Computed values

Q: What does rVV10 give for a neutral Te monovacancy in rhombohedral In$_{2}$TeSe in R-3m (28-atom cell)?
A: The density of states N(E) averaged over approximately E$_{F}$ ± 0.4 eV is 0.369 states/eV per atom.

Task: estimate the HSEsol result for the (11-20) surface of Ca2Cu2AsSb in P-6m2 (4.3 Å film).
Answer: computed lowest direct band-gap energy E$_{dir}$ 1.590 eV

Q: What does DFT-LDA give for the (110) surface of CaY2Ru in P4/mmm (12.0 Å film)?
A: The work function is 3.28 eV.

Task: estimate the PET-OMAD-S (machine-learned potential) result for tetragonal Zr$_{8}$Au in I4/mmm (remark: doubtful: it relaxed to a cell whose proportions differ from the given one's by over 8%).
Answer: lowest zone-centre optic mode frequency (negative when imaginary) 67.28 cm⁻¹

Task: estimate the HSEsol+SOC result for double perovskite LiLa$_{2}$SbO$_{6}$.
Answer: computed lowest direct band-gap energy E$_{dir}$ 6.227 eV

Task: estimate the DFT-LDA result for P substituting for Al (site 1 of 3) in Al4CO4 in Cmc21 (6.25% P).
Answer: computed E$_{LUMO}$ − E$_{HOMO}$ 1.589 eV

Q: What does r2SCAN meta-GGA give for the (11-20) surface plane of hexagonal HfCu$_{2}$ in P6/mmm (10.6 Å film)?
A: The work function is 4.27 eV.

Q: What does r²SCAN+SOC give for the neutral P self-interstitial in trigonal Ba$_{3}$Cu$_{4}$P$_{4}$ in P-3m1 (33-atom cell)?
A: The density of states N(E) averaged over approximately E$_{F}$ ± 0.4 eV is 0.279 states/eV per atom.

Q: What does GGA-PBEsol give for the (10-10) surface plane of hexagonal Ti$_{4}$Ir$_{3}$ in P6$_{3}$/m (12.9 Å film)?
A: The work function is 3.85 eV.

In experiments on WSi2 (hexagonal, P6222), the band gap is 0.4 eV (film, resistivity vs temperature).
Q: What does HSE12s give for a Sn substitutional on Si in beta-tungsten disilicide (1 in 18)?
A: The computed width of the largest electronic gap close to E$_{F}$ is 0.259 eV and the computed E$_{LUMO}$ − E$_{HOMO}$ is 0.259 eV.

Task: estimate the HSE06 hybrid DFT result for Ta2Ni3 in P4/nmm.
Answer: computed E$_{g}$ 0.00 eV

Q: What does GGA-PBEsol give for the (110) surface of Fe2Al in I4/mmm (10.1 Å film)?
A: The density of states N(E) averaged over approximately E$_{F}$ ± 0.2 eV is 0.943 states/eV per atom, the spin polarization around the Fermi energy is -2.01 % and the largest atomic spin magnetic moment is 2.081 μB.

Task: estimate the HSE06 hybrid DFT result for the (001) surface of Rh8Ni in I4/mmm (5.6 Å film).
Answer: computed E$_{g}$ 0.00 eV

Task: estimate the DFT-LDA result for monoclinic RbNaMgO$_{2}$ in C2/c (remark: doubtful: it includes the strain energy of another functional's geometry).
Answer: E$_{form}$ -2.04 eV/atom

Task: estimate the MS-PBEl result for an Au substitutional on Ni in L12 Ni$_{3}$Ge in Pm-3m (4.17% Au).
Answer: density of states N(E) averaged over approximately E$_{F}$ ± 0.4 eV 0.603 states/eV per atom

Task: estimate the r²SCAN+D3(BJ) result for a Mn substitutional on In in beta-indium monoselenide (1 in 16).
Answer: total spin magnetic moment of the cell 3.999 μB and largest atomic spin magnetic moment 4.190 μB

Q: What does GGA-PBEsol give for a neutral vanadium antisite on the Te site in orthorhombic Cu$_{3}$VSe$_{2}$Te$_{2}$ in Cmm2 (32-atom cell, from the pure elements)?
A: The ΔE$_{f}$ is 4.84 eV.

Task: estimate the DFT-LDA result for a Sb substitutional on In in wolframite-type indium vanadate in P2/c (1 in 4).
Answer: computed width of the largest electronic gap close to E$_{F}$ 0.749 eV and computed E$_{LUMO}$ − E$_{HOMO}$ 0.749 eV

Q: What does HSE06 hybrid DFT give for Cr substituting for Ge in CaB2GeO6 in R-3 (1 in 4)?
A: The computed width of the largest electronic gap close to E$_{F}$ is 2.596 eV, the computed E$_{LUMO}$ − E$_{HOMO}$ is 2.596 eV, the total spin magnetic moment of the cell is 2 μB and the largest atomic spin magnetic moment is 1.806 μB.

Task: estimate the HSEsol result for a (010) slab of FrLi$_{2}$As (about 14 Å thick (on the ordered crystal's own axes), with Ag for the outermost Li).
Answer: EA 2.32 eV

Task: estimate the r2SCAN meta-GGA result for a sheet of Sn3GeSSe7 in Cm (2 layers) (remark: doubtful).
Answer: valence band maximum below the vacuum level 6.16 eV

As measured, Mn2Ga (tetragonal DO22, I4/mmm) has a band gap of 0 eV (a metal, no gap).
Q: What does r2SCAN meta-GGA give for orthorhombic Mn$_{2}$Ga in Fmmm?
A: The computed E$_{g}$ is 0.00 eV.

Task: estimate the GGA-PBEsol result for the (001) surface plane of orthorhombic FeAl$_{5}$ in Pmma (6.9 Å film).
Answer: density of states N(E) averaged over approximately E$_{F}$ ± 0.2 eV 0.574 states/eV per atom

Task: estimate the HSE06 hybrid DFT result for a P substitutional on N in monoclinic La$_{4}$N$_{2}$Se$_{3}$ in C2/c (1 in 8).
Answer: computed width of the largest electronic gap close to E$_{F}$ 1.938 eV and computed E$_{LUMO}$ − E$_{HOMO}$ 1.938 eV